Simulation summary

cubic TiAg3 [#221], (111) surface plane, 9.4 Å thick film by EAM (force field) → surface energy 1.02 J/m2
tetragonal Sc2YN3 [#139], (110) surface plane, 4.6 Å thick film by PBEsol → surface energy 1.12 J/m2